Calculated properties

compound & space group & system & theory & result \\
\hline
K2NiF4-type K2CoF4 & I4/mmm & - & PBEsol & magnetic moment per atom 0.43 μB per atom \\
Li$_2$N$_2$Sn & P$\bar{3}$m1 & under uniaxial strain of +1% in the [0001] direction & PBE+D3 & calculated minimum direct energy gap 1.861 eV \\